When the Y_Hf–Hᵢ center in baddeleyite-type hafnium(IV) oxide (charge 0, atom: Y with 7 O at 2.15 to 2.35 Å and 1 H at 2.71 Å, part of the defect) is calculated with PBEsol ΔSCF on r2SCAN geometries (remark: such values missed their lab check, which had only other elements), the core-level Y 3d binding-energy shift (relative to Y on Hf's site at charge -1) is 0.41 eV.

We ran PBEsol ΔSCF on r2SCAN geometries on the Si_Y–Oᵢ center in cubic yttrium sesquioxide [No. 206] (charge -1, on the Y site with 6 O at 2.25 to 2.33 Å, atom: Y with 7 O at 2.23 to 2.77 Å, 2.3 Å from the defect) (remark: such values missed their lab check, which had only other elements) and found that its core-level Y 3d binding-energy shift (relative to the same site in the perfect crystal) is 0.07 eV and its core-level Y 3d binding-energy shift (relative to the mean over Y's sites in the perfect crystal) is 0.04 eV.

We ran PBEsol ΔSCF on HSE06 geometries on a Y atom (bonded to 5 O at 2.14 to 2.32 Å; 2.1 Å into the amorphous Y2O3 from the interface) in a stack of amorphous Y₂O₃ film on amorphous SiO₂ (remark: atoms' shifts narrowly missed their lab check; one small model of the interface) and found that its core-level Y 3d binding-energy shift (relative to the mean line inside the amorphous Y2O3) is 0.46 eV, its initial-state part of the Y 3d shift (relative to the mean line inside the amorphous Y2O3) is 0.35 eV and its final-state (screening) part of the Y 3d shift (relative to the mean line inside the amorphous Y2O3) is 0.11 eV.